## Nb-Ag compound Nb2Ag (space group P4/nmm, tetragonal)
optPBE-vdW results
mean density of states in a window of roughly ±0.2 eV centred on EF: 0.912 states/eV per atom

## Cu2CdGeTe4 (space group I-42m), +4.5% shear strain between [110] and [001]
LDA results
strain energy: 5.250 meV/atom
shear component of the stress tensor: 1.399 GPa